First-principles data

MACE-MPA-0 (machine-learned potential) gives C2Ge5Si5 (space group Pm) a Voigt–Reuss–Hill shear modulus of 38.44 GPa and a Hill Young's modulus EH of 100.4 GPa.